Simulation summary

- InAsO3 [R3m]: HSE06 m_e* 0.45 mₑ
- K2BaSrI6 [C2/m]: PBEsol m_e* 0.74 mₑ